Crystal & Space group & System & Functional & Remark & Defect formation energy [eV] \\
\hline
Ca3Mg2Cu2P4 & P-3m1, #164 & neutral calcium on the magnesium site, 33 atoms per supercell, pure elements as reference & PBEsol & - & 0.2 \\
Cs2Li2ZrSe4 & C222, #21 & neutral cesium monovacancy, 36 atoms per supercell, pure elements as reference & optB88-vdW & doubtful: it includes the strain energy of another functional's geometry & 3.7 \\
MoAs & P3m1 & neutral Mo interstitial, 36-atom cell, As-rich & r2SCAN & - & 6.8 \\
WMo3Cu2Al10 & Cmmm, #65 & neutral aluminum on the molybdenum site (next to 12 Al), 32 atoms per supercell, pure elements as reference & vdW-DF3-opt2 & doubtful: it includes the strain energy of another functional's geometry & 2.1 \\